| compound | case | functional | remark | result |
|---|---|---|---|---|
| V_O + NH complex near the a-HfO2/a-InGa3Zn2O8 interface | 0.7 Å into the a-InGa3Zn2O8 from interface 1 | DFT-HSE06 | one site in one model; a nearby site is lower; a lower state of another sort isn't counted; a lower structure may be missing; the passivant doesn't stay bonded at the defect; the defect moves or rebonds away from this site; includes a wider rearrangement of the stack; not checked against measurements | binding energy (positive if bound) relative to a free NH radical (Fermi level at the VBM of amorphous InGa3Zn2O8) 11.93 eV; binding energy (positive if bound) relative to a free NH radical (Fermi level at mid-gap of amorphous InGa3Zn2O8) 6.21 eV |
| O vacancy with added NH near the interface of Al2O3 on GaN(0001) | a-Al2O3/GaN(0001) Ga-face, interface 1, 0.8 Å into the a-Al2O3 | HISS | one site in one model; a lower structure may be missing; not checked against measurements | binding energy (positive if bound) relative to a free NH radical (Fermi level at the VBM of GaN) 1.45 eV; binding energy (positive if bound) relative to a free NH radical (Fermi level at mid-gap of GaN) 5.44 eV |
| a regular C-C bond with added NH near the interface of SiO2 on the polar faces of 4H-SiC (model 4) | 1.1 Å into the 4H-SiC from interface 1, the Si face, (0001), of 4H-SiC against SiO2 | DFT-r2SCAN | one site in one model; the defect moves or rebonds away from this site; a lower structure may be missing; not checked against measurements | binding energy (positive if bound) relative to a free NH radical (charge +2 before and after) 3.78 eV |
| V_O+NH defect near the interface of a-Al2O3 on single-layer MoS2 | 1.5 Å into the a-Al2O3 from interface 1 | r²SCAN+rVV10 | one site in one model; includes a wider rearrangement of the stack; a lower structure may be missing; not checked against measurements | binding energy (positive if bound) relative to a free NH radical (Fermi level at the VBM of monolayer MoS2) 2.10 eV; binding energy (positive if bound) relative to a free NH radical (Fermi level at mid-gap of monolayer MoS2) 3.83 eV; binding energy (positive if bound) relative to a free NH radical (Fermi level at the CBM of monolayer MoS2) 5.56 eV |